First-principles data

compound  space group  system  functional  work function Φ [eV]
La3Cu  Imm2  (100) surface, 9.0 Å film  WC  2.14
Zr4NbGa3(101) slab  I4/mcm, #140  film 11.7 angstroms in thickness  r²SCAN  3.68
CoNi2InSb(11-20) slab  P-6m2, #187  film 8.2 angstroms in thickness  r²SCAN  4.51
Ru3CuAl8(010) slab  Immm, #71  film 12.5 angstroms in thickness  GGA-PBEsol  3.45
SrMgPd2Ga(100) slab  I-4m2, #119  film 4.2 angstroms in thickness  mBEEF  3.24
RuCo2Cu(100) slab  I-4m2, #119  film 7.0 angstroms in thickness  GGA-PBEsol  4.86
WSeTe  -  free-standing 2D crystal  HISS  4.82
TiIrCoGe(100) slab  I-4m2, #119  film 3.8 angstroms in thickness  mBEEF  3.72
Sc3RhGaAl2Sn2(010) slab  Amm2, #38  film 6.0 angstroms in thickness  GGA-PBEsol  3.92
InAu2Sb(11-20) slab  R-3m, #166  film 8.3 angstroms in thickness  PBEsol+D3  4.42
ordered Ta0.1Nb0.9(101) slab  P4/mmm, #123  film 6.4 angstroms in thickness  HSE  3.52
MgTi2Nb(110) slab  P4/mmm, #123  film 9.3 angstroms in thickness  optB88-vdW  4.37